We ran r2SCAN on Sn substituting for Zn (8-fold site) in Au5AgZn4 (space group P4/mmm) (1 in 16) and found that its lattice parameter along the a axis is 3.089 Å, its cell parameter along the c axis is 17.04 Å, its ⟨dNN⟩ (dopant site, 8-fold coordination) is 2.872 Å and its lattice volume change on a per-atom basis is 1.747 %. When FePd2O6 (iron palladium oxide) (space group #162) is calculated with r2SCAN+rVV10, the lattice parameter along the a axis is 5.213 Å, the cell parameter along the c axis is 4.150 Å, the volumetric mass density is 6.202 g cm⁻³, the mean distance to the closest neighbouring atom is 1.964 Å and the mean interlayer distance is 4.150 Å. We ran r2SCAN on Pd substituting for Ru (site 3 of 3) in MgY6Ru5 (space group C2/m) (1 in 10) and found that its lattice parameter along the a axis is 8.470 Å, its b is 14.60 Å, its cell parameter along the c axis is 4.876 Å, its ⟨dNN⟩ (dopant site, 8-fold coordination) is 2.989 Å and its lattice volume change on a per-atom basis is 0.694 %. When pyrite-type CdSe2 is calculated with PBEsol, the lattice parameter along the a axis is 6.612 Å, the volumetric mass density is 6.211 g cm⁻³, the mean distance to the closest neighbouring atom is 2.518 Å and the average distance between Cd and its 6 nearest neighbours is 2.794 Å. Measurements on it find a = 6.615 Å (pyrite type, high-pressure phase). When a chlorine substitutional on oxygen (Cl_O) (5-fold site) in perovskite LaVO3 (space group #62) (on 1 of 24 sublattice sites) is calculated with r2SCAN (remark: not the ground state; doubtful: the cells may differ in a second way, such as a distortion that only some of them made, so their differences needn't come from the stated change), the lattice parameter along the a axis is 5.707 Å, the b is 7.834 Å and the ⟨dNN⟩ (dopant site, 2-fold coordination) is 2.296 Å. We ran HSE06 on P substituting for O (site 1 of 2) in Pb2SeO4F2 (space group C2/c) (1 in 16) and found that its lattice parameter along the a axis is 14.43 Å, its b is 4.803 Å, its cell parameter along the c axis is 9.095 Å, its mean distance between the dopant and the closest atom is 2.236 Å and its lattice volume change on a per-atom basis is 5.604 %. We ran r2SCAN on W substituting for Co in C15 TaCo2 (space group Fd-3m) (1 in 16) and found that its lattice parameter along the a axis is 6.807 Å, its ⟨dNN⟩ (dopant site, 6-fold coordination) is 2.459 Å and its lattice volume change on a per-atom basis is 2.318 %. We ran HSE06 on Ca2MnSbO6 (space group #12) (remark: not the ground state) and found that its lattice parameter along the a axis is 9.679 Å, its b is 5.388 Å and its cell parameter along the c axis is 5.367 Å. We ran r2SCAN on intermetallic WNi4 (space group #12) and found that its lattice parameter along the a axis is 8.034 Å, its b is 3.513 Å and its cell parameter along the c axis is 5.680 Å. We ran r2SCAN on a boron substitutional on silicon (BSi) in orthorhombic Ba2SiO4 (space group #62) (on 1 of 4 sublattice sites) and found that its lattice parameter along the a axis is 7.529 Å, its b is 5.781 Å, its cell parameter along the c axis is 10.11 Å, its ⟨dNN⟩ (dopant site, 4-fold coordination) is 1.485 Å and its lattice volume change on a per-atom basis is -1.716 %. When substitutional rubidium on the potassium site (6-fold site) in K2NaBP2 (space group C2/m, no. 12) (1 out of 12) is calculated with r2SCAN, the lattice parameter along the a axis is 12.55 Å, the b is 4.986 Å, the cell parameter along the c axis is 12.12 Å, the ⟨dNN⟩ (dopant site, 6-fold coordination) is 3.392 Å and the lattice volume change on a per-atom basis is 0.814 %. When an oxygen substitutional on nitrogen (ON) (site 6 of 6) in Sc3GaAl2N6 (scandium gallium aluminum nitride) (space group #156) (on 1 of 18 sublattice sites) is calculated with r2SCAN, the lattice parameter along the a axis is 3.302 Å, the cell parameter along the c axis is 15.99 Å, the ⟨dNN⟩ (dopant site, 4-fold coordination) is 2.094 Å and the lattice volume change on a per-atom basis is 0.462 %. When a gallium substitutional on indium (GaIn) in InSnSb2 (indium tin antimonide) (space group #166) (on 1 of 7 sublattice sites) is calculated with r2SCAN, the lattice parameter along the a axis is 4.315 Å, the cell parameter along the c axis is 21.01 Å, the ⟨dNN⟩ (dopant site, 6-fold coordination) is 2.952 Å and the lattice volume change on a per-atom basis is -1.138 %. We ran r2SCAN on a molybdenum substitutional on zirconium (MoZr) (next to 3 C and 3 N) in Zr2TiCN2 (space group #156) (with 25% molybdenum) and found that its lattice parameter along the a axis is 3.168 Å, its cell parameter along the c axis is 7.700 Å, its ⟨dNN⟩ (dopant site, 6-fold coordination) is 2.229 Å and its lattice volume change on a per-atom basis is -3.439 %. When intermetallic Pd3In (space group #194) is calculated with r2SCAN, the lattice parameter along the a axis is 5.691 Å and the cell parameter along the c axis is 4.567 Å. When intermetallic TiRhPdCu (space group #47) is calculated with r2SCAN, the lattice parameter along the a axis is 3.497 Å, the b is 3.847 Å and the cell parameter along the c axis is 4.071 Å. We ran rev-vdW-DF2 on Bi2Te2O (space group C2/m) and found that its lattice parameter along the a axis is 7.065 Å, its b is 4.090 Å, its cell parameter along the c axis is 9.837 Å, its volumetric mass density is 8.287 g cm⁻³, its mean distance to the closest neighbouring atom is 2.830 Å and its average distance between O and its 6 nearest neighbours is 2.716 Å. We ran r2SCAN on a tellurium substitutional on arsenic (TeAs) (site 1 of 2) in ordered AlAs0.6Sb0.4 (space group #8) (on 1 of 15 sublattice sites) and found that its lattice parameter along the a axis is 7.196 Å, its b is 20.86 Å, its cell parameter along the c axis is 4.181 Å, its ⟨dNN⟩ (dopant site, 4-fold coordination) is 2.727 Å and its lattice volume change on a per-atom basis is 0.808 %. We ran PBEsol on Re substituting for Mn (site 1 of 2) in Ti3Mn2 (space group P4/mmm) (1 in 16) and found that its lattice parameter along the a axis is 2.967 Å, its cell parameter along the c axis is 15.44 Å, its ⟨dNN⟩ (dopant site, 8-fold coordination) is 2.599 Å and its lattice volume change on a per-atom basis is 0.591 %. We ran r2SCAN on Y4IrSi7 (space group P-6m2) (middle pair) and found that its lattice parameter along the a axis is 8.105 Å, its cell parameter along the c axis is 8.073 Å and its closest separation of the Ir atom pair is 4.037 Å. We ran r2SCAN on a scandium substitutional on niobium (ScNb) in beta-W-type Nb3In (on 1 of 24 sublattice sites) and found that its lattice parameter along the a axis is 5.322 Å, its ⟨dNN⟩ (dopant site, 14-fold coordination) is 3.134 Å and its lattice volume change on a per-atom basis is 0.854 %. We ran r2SCAN on ordered In0.5Ga0.5P (space group #8) and found that its lattice parameter along the a axis is 13.28 Å, its b is 4.003 Å, its cell parameter along the c axis is 6.974 Å and its ∠(a, c) of the conventional cell is 99.82 degrees. We ran r2SCAN on AuAsTe4 (space group #12) and found that its lattice parameter along the a axis is 12.77 Å, its b is 4.235 Å and its cell parameter along the c axis is 7.196 Å. We ran r2SCAN on a silver substitutional on copper (AgCu) (site 1 of 4) in intermetallic Ni3Cu4 (space group #160) (with 6.25% silver) and found that its lattice parameter along the a axis is 2.508 Å, its cell parameter along the c axis is 43.27 Å, its ⟨dNN⟩ (dopant site, 12-fold coordination) is 2.560 Å and its lattice volume change on a per-atom basis is 2.082 %. When ordered Mg0.5Cd0.25Zn0.25O (space group #8) is calculated with HSE06, the lattice parameter along the a axis is 12.11 Å, the b is 3.336 Å, the cell parameter along the c axis is 5.806 Å, the volumetric mass density is 4.667 g cm⁻³, the mean distance to the closest neighbouring atom is 1.999 Å and the ∠(a, c) of the conventional cell is 118.2 degrees. We ran r2SCAN on an iridium substitutional on iron (IrFe) in LiLa2FeO6 (lithium lanthanum iron oxide) (space group #148) (on 1 of 4 sublattice sites) (remark: not the ground state) and found that its lattice parameter along the a axis is 5.492 Å, its cell parameter along the c axis is 13.14 Å, its ⟨dNN⟩ (dopant site, 6-fold coordination) is 1.947 Å and its lattice volume change on a per-atom basis is 2.075 %. We ran r2SCAN on a tantalum substitutional on yttrium (TaY) (site 1 of 2) in cubic Y2O3 (on 1 of 16 sublattice sites) and found that its lattice parameter along the a axis is 10.57 Å, its ⟨dNN⟩ (dopant site, 6-fold coordination) is 2.108 Å and its lattice volume change on a per-atom basis is -1.201 %. We ran PBEsol on ZnIn4Ga5 (space group P1) and found that its lattice parameter along the a axis is 5.711 Å, its b is 6.555 Å and its cell parameter along the c axis is 6.739 Å. When Sn substituting for In in chalcopyrite AgInSe2 (space group I-42d) (1 in 8) is calculated with r2SCAN, the lattice parameter along the a axis is 6.153 Å, the cell parameter along the c axis is 11.96 Å, the ⟨dNN⟩ (dopant site, 4-fold coordination) is 2.697 Å and the lattice volume change on a per-atom basis is 0.828 %. We ran r2SCAN on TaTi2Mo5 (space group Fmmm) and found that its lattice parameter along the a axis is 6.322 Å, its b is 6.316 Å, its cell parameter along the c axis is 12.73 Å, its volumetric mass density is 9.886 g cm⁻³, its mean distance to the closest neighbouring atom is 2.736 Å and its average distance between Ti and its 8 nearest neighbours is 2.750 Å. When Cu substituting for Pd (next to 8 Pd and 4 Ta) in TaPd6Te (space group P4/mmm) (1 in 24) is calculated with r2SCAN, the lattice parameter along the a axis is 3.970 Å, the cell parameter along the c axis is 8.179 Å, the ⟨dNN⟩ (dopant site, 12-fold coordination) is 2.716 Å and the lattice volume change on a per-atom basis is -0.252 %. When Ga substituting for Cu (site 2 of 3) in η2-AlCu (space group C2/m) (10% Ga) is calculated with r2SCAN, the lattice parameter along the a axis is 11.99 Å, the b is 4.079 Å, the cell parameter along the c axis is 6.953 Å, the ⟨dNN⟩ (dopant site, 11-fold coordination) is 2.641 Å and the lattice volume change on a per-atom basis is 2.273 %.